HSE06-D3(BJ)//r²SCAN+rVV10 with a ωB97M-V cluster correction gives the reaction Si-H* + Sn(NMe2)4 → Si-Sn(NMe2)3* + HNMe2 (ligand exchange on a hydrogen-ended surface) on Si(100)-(2×1), with one H on each dimer atom (1.18 nm² cell) (remark: not checked against measurements) an adsorption energy before reaction (negative if bound) of -0.77 eV, an energy of the separated products relative to the separated reactants of -0.97 eV, an energy of the adsorbed products relative to the separated reactants, before desorption of -1.37 eV and a product desorption energy of 0.40 eV.
ωB97M-V//r²SCAN+rVV10 predicts that the etch step (*O)2SiF2 + HF(g) → (*O)SiF3 + *OH (HF breaking the Si-O back bond; once the site has reacted with 1 HF) on hydroxylated α-cristobalite SiO2(101) with 4.9 single silanols per nm² (1.63 nm² cell) (remark: not checked against measurements) has an adsorption energy before reaction (negative if bound) of -0.58 eV, a reaction energy ΔE_r from the isolated reactants to the product of -0.24 eV and a reaction energy ΔE = E(product) − E(separated reactants), most favorable site found of -0.43 eV.